{"formula": "elpasolite Rb₂KGaF₆", "case": "element: Rb", "xc": "r2SCAN, initial state alone", "mean Rb 3d5/2 core-electron binding energy (CEBE) neglecting final-state effects [eV]": 105.39, "largest initial-state Rb 3d5/2 core-level shift between any two sites [eV]": 0.00}